DFT results

Formula & Space group & Case & Method & Remark & Work function [eV] \\
\hline
Mg4TiPt5 & P4/mmm & (110) surface, 6.2 Å film & r2SCAN+SOC & - & 4.22 \\
SrRhCoAs2 & I-4m2 & (100) surface, 3.9 Å film & HSE06 & doubtful & 4.63 \\
NbWMo2 & #71 & (100) facet, 6.3 Å thick film & HISS & - & 4.00 \\
Mg4RhNi & #123 & (110) facet, 6.6 Å thick film & HSEsol & - & 3.88 \\